Computed values

formula & symmetry & system & method & remark & result & experiment \\
\hline
TiSi & Cmmm & - & DFT (PBE) & - & cell length a 3.655 Å; unit cell dimension b 4.193 Å; lattice constant c 3.810 Å; density 4.320 g/cm³; avg. NN distance rNN 2.640 Å; minimum atomic pair distance r_min 2.640 Å & TiSi (orthorhombic, Pnma): density = 4.32 g/cm³ (theoretical density) \\
TaNbAs2SbP & Cm & - & DFT (PBEsol) & - & heat of formation -0.48 eV per atom & - \\
AlBAs2 & P-4m2 & Si substituting for B, 6.25% Si & DFT (PBE) & - & cell length a 3.714 Å; lattice constant c 5.459 Å; average bond length at the dopant site (4 nearest neighbors) 2.432 Å; atomic volume change ΔΩ/Ω0 1.563 % & - \\
SnBiSbTe4 & R3m & - & HSEsol & - & theoretical smallest direct gap 0.446 eV & - \\
TaWC2 & C2/m & (010) surface, 7.8 Å film & DFT (PBE) & doubtful: it includes the strain energy of another functional's geometry & surface energy γ 2.91 J/m^2 & - \\
D023 ZrAl3 & - & Zr_Al^0 (site 1 of 3), supercell of 40 atoms, under aluminum-rich conditions & rev-vdW-DF2 & doubtful: it includes the strain energy of another functional's geometry & E_f 3.86 eV & - \\
α-W & - & Ag_W, on 1 of 32 sublattice sites & DFT (PBEsol) & - & cell length a 3.157 Å; average bond length at the dopant site (8 nearest neighbors) 2.775 Å; atomic volume change ΔΩ/Ω0 0.199 % & - \\
Si6Ge5Sn & P1 & v_Si^0 (site 3 of 6), vs. pure elements, 24 atoms/cell & DFT (PBE) & doubtful & E_f 1.75 eV & - \\
(100) Pd4GeSi surface & C2/m & slab thickness = 9.9 Å & DFT (PBEsol) & - & density of electronic states g(E) within roughly 0.2 eV on either side of the Fermi level 0.376 states/eV per atom & - \\
TaNbC2 & P-6m2 & - & DFT (PBE) & - & density of electronic states g(E) within roughly 0.2 eV on either side of the Fermi level 0.841 states/eV per atom; Fermi-surface average of vF 3.289 10⁵ m/s; arithmetic mean of the Voigt and Reuss shear moduli 118.5 GPa; polycrystalline Young's modulus (Hill) 311.8 GPa; elastic stiffness c11 481.8 GPa; elastic stiffness c12 175.1 GPa & - \\
Ti5SiN8 & I-4 & Li_i^0, 28 atoms/cell & hybrid DFT (HSE06) & doubtful & total magnetization of the cell 0.000 μ_B; largest atomic spin magnetic moment 0.000 μ_B & - \\
SnO & Pmn21 & sheet, 4 layers & PBEsol+D3 & - & cleavage energy Ecl 0.56 J/m^2 & - \\